Calculated properties

Crystal & Space group & Theory & Result \\
\hline
LiAgHg2Br6 & R-3, #148 & r²SCAN+rVV10 & mean Bader charge (Li) 0.91 e; mean Bader charge (Ag) 0.54 e; mean Bader charge (Hg) 0.72 e; mean Bader charge (Br) -0.48 e \\
Sc6Pd5In & Immm & r2SCAN & electrons per atom (filled shells, In 5p) 2.8; band centre from the Fermi level (filled shells, In 5p) -2.48 eV \\
V2Co3Pt4 & C2/m & r2SCAN & states at the Fermi level 0.78 per eV per atom \\
La3Ru2B2N3 & I4/mmm, #139 & r2SCAN & unscreened plasma energy of free electrons 4.16 eV; least unscreened plasma energy over polarisations 1.17 eV; lowest plasmon 11.31 eV; sunlight absorbed by an opaque piece 47 %; daylight through a 10 nm film 40 %; width of hyperbolic range 0.56 eV \\
dilithium tartrate & C2, #5 & r²SCAN+rVV10 & computed least direct gap 5.18 eV \\
LiEuPS4 & I41/acd & r2SCAN & net moment 1.00 μB/atom \\
SrZn2 & Imma, #74 & r2SCAN & wavelength (dip in reflectance) 700 nm; reflectance (dip in reflectance) 54 % \\
Mn2Br3F & C2/m & HSE06 & computed band gap 4.36 eV \\
TlMgPuCl6 & P-31c & r²SCAN+U & sizes of spin moments (with spin-orbit coupling, Pu) 4.56 μB; net spin moment (with spin-orbit coupling) 4.86 μB per formula unit \\
Ni21SnB20 & Pm-3m, #221 & r2SCAN & colour CIELAB (L*) 74; colour CIELAB (a*) 5; colour CIELAB (b*) 4; colour CIELAB (C*) 6 \\
MoRhSi & Pnma, #62 & r2SCAN & elastic constant (C11) 340 GPa; elastic constant (C12) 209 GPa; elastic constant (C13) 164 GPa; elastic constant (C22) 362 GPa; elastic constant (C23) 176 GPa; elastic constant (C33) 451 GPa \\
SnBi2Se & P21/m, #11 & r²SCAN+rVV10 & width of hyperbolic range 1.09 eV; mean interband ε2 from 800 to 2500 nm 26 \\
V4Co5Sb5 & I-4, #82 & r2SCAN & energy of formation -0.23 eV/atom \\
La3RhGa3 & C2/m, #12 & r2SCAN & mean Bader charge (La) 1.29 e; mean Bader charge (Rh) -1.32 e; mean Bader charge (Ga) -0.85 e \\
LaPd5Sn2 & Immm, #71 & r2SCAN & energy of formation -0.65 eV/atom \\
CsCeP2S6 & P21/c, #14 & r²SCAN+rVV10 & field gradient Vzz (Cs) 2.60 ×10²¹ V/m²; field gradient's asymmetry (Cs) 0.50; quadrupole coupling size (Cs) 0.216 MHz; highest NQR line (Cs) 0.045 MHz \\